When Zn substituting for Pd in Pt2PdNi6 in P42/mnm (1 in 4) is calculated with PBEsol, the energy of substitution is -0.8 eV.

When the (11-20) surface of RbBrF2 in R-3m (6.8 Å film) is calculated with r2SCAN+D3(BJ), the surface energy per unit area is 0.2 J m⁻².

We ran r2SCAN+D4 on a (11-20)-oriented surface of Cs1 La2 O4 Rb1 in P-6m2, no. 187 (5.6-Å-thick slab) and found that its calculated min. direct gap is 1.818 eV.

When Cu2 Mg1 Pd3 in P-3m1, no. 164 is calculated with r2SCAN-L, the density of states N(E) averaged over approximately E<sub>F</sub> ± 0.2 eV is 0.209 states/eV per atom.

When a neutral hafnium self-interstitial in Hf1 O8 Zr3 in Pmm2, no. 25 (24-atom host supercell, chemical potentials taken from the elemental phases) is calculated with r2SCAN+rVV10 (remark: doubtful: it includes the strain energy of another functional's geometry), the formation energy E<sub>f</sub> is 3.5 eV.

When a zinc-on-palladium substitution (site 1 of 3) in Ge2 Ni2 Pd4 Si1 in Amm2, no. 38 (1 in every 16 substituted) is calculated with optB88-vdW (remark: doubtful: it includes the strain energy of another functional's geometry), the energy of substitution is 0.8 eV.

We ran BEEF-vdW on Co1 Ge4 Pt1 in R-3m, no. 166 (remark: doubtful: it includes the strain energy of another functional's geometry) and found that its formation energy per atom is -0.1 eV per atom.

We ran SevenNet-0 (machine-learned potential) on Au1 Ca2 Pd1 in P2<sub>1</sub>/m, no. 11 and found that its min. optical phonon freq. at Γ (imag. as negative) is 45.67 cm⁻¹.

We ran r2SCAN on Co1 Pt1 Sn8 in C222, no. 21 and found that its average volume per atom is 23 Å^3/atom.

When a cadmium-on-indium substitution (next to 2 As and 2 P) in As1 Ga2 In3 P4 in I-4m2, no. 119 (1 in every 9 substituted) is calculated with BEEF-vdW (remark: doubtful: it includes the strain energy of another functional's geometry), the energy of substitution is 0.8 eV.

When a (11-20)-oriented surface of As1 Ba1 O6 Sb1 in P312, no. 149 (7.7-Å-thick slab) is calculated with r2SCAN, the calculated band gap E<sub>g</sub> is 3.0 eV.

When Bi1 K2 Sc1 Te4 in P2/m, no. 10 is calculated with LDA, the calculated maximum bandgap in the neighbourhood of the Fermi energy is 1.431 eV and the calculated electronic gap between occupied and empty levels is 1.431 eV.

When the (100) surface of BaPd2SnSb in P4/nmm (4.7 Å film) is calculated with r2SCAN, the density of states N(E) averaged over approximately E<sub>F</sub> ± 0.2 eV is 0.708 states/eV per atom.

When a selenium-on-tellurium substitution in Hg1 S1 Te1 Zn1 in P6<sub>3</sub>mc, no. 186 (1 in every 8 substituted) is calculated with MACE-MPA-0+D3(BJ) (machine-learned potential), the energy of substitution is -0.4 eV.

We ran r2SCAN on a neutral missing gallium atom (next to 2 Ga and 10 Sc) in Ga3 N2 Sc7 in Cmmm, no. 65 (24-atom host supercell) and found that its mean radial shift ⟨Δr⟩ of the defect's first neighbours (negative if inward) is -0.042 Å and its maximum change in position of a host atom is 0.756 Å.

We ran PBEsol on Ag1 Cs3 O1 in P6<sub>3</sub>/mmc, no. 194 and found that its electron effective mass m* is 0.59 m0.